First-principles data

r2SCAN gives the (100) surface of HfTaSi (P4/nmm) (11.3 Å film) a mean distance to the nearest neighbour of 2.698 Å, a distance between the film's outermost nuclei of 9.631 Å and a shortest distance between two atoms of 2.668 Å.

r2SCAN predicts that a (100)-oriented surface of tetragonal HfIr$_{2}$In (I4/mmm) (t$_{film}$ = 4.3 Å) has a mean distance to the nearest neighbour of 2.634 Å, a distance between the film's outermost nuclei of 2.991 Å and a shortest distance between two atoms of 2.569 Å.